Computed values

crystal & space group & case & theory & result \\
\hline
Hf2Sn & Cmmm & -1% biaxial strain in the (100) plane & LDA & volume 20.2 Å³/atom \\
Mo8CrW & P-1 & - & r²SCAN & ρ_calc 10.90 g/cc; average distance from each atom to its closest neighbor 2.686 Å; lattice constant a 5.180 Å; unit-cell parameter b 5.183 Å; lattice parameter c 6.260 Å; mean separation ⟨d⟩ between chromium and its 8 closest neighbors 2.691 Å \\